Simulation summary

AgCuSe₂(102) surface in P4₂/ncm, No. 138
functional: r²SCAN
remark: may be polar
surface energy: 0.2 J/m2

Tl₃LaO₆(100) surface in P2₁/m, No. 11
functional: r²SCAN
surface energy: 0.8 J/m2

Zr₅MoN₆(131) surface in C2/m, No. 12
functional: r²SCAN
surface energy: 1.5 J/m2

LaSnSe₃(102) surface in P2₁/c, No. 14
functional: r2SCAN+rVV10
surface energy: 0.4 J/m2

Ni₁₂Pt₃Al(114) surface in P4/mmm, No. 123
functional: r²SCAN
surface energy: 1.9 J/m2

Fe₄Ga₁₃(100) surface in C2/m, No. 12
functional: r²SCAN
surface energy: 0.9 J/m2

PaZr₂(021) surface in Cmcm, No. 63
functional: r2SCAN+rVV10
surface energy: 2.1 J/m2

CaAl2Si2-type BaMg₂As₂(10-11) surface
functional: r²SCAN
surface energy: 0.5 J/m2